According to PBEsol on HSE06 geometries, B on the Ga site adjacent to a vacancy on the Ga sublattice in gallium arsenide (GaAs) (charge -2, spin 1/2, about Cs symmetry, nucleus: As with 1 B at 2.13 Å and 2 Ga at 2.50 Å, with the most spin) (remark: the isotropic part lacks core polarization; in a test radical the isotropic part was over 25% off the all-electron value) has an A$_{iso}$(⁷⁵As) of 196 MHz and an axial hyperfine interaction parameter b for ⁷⁵As (where A∥ = a + 2b) of 129 MHz.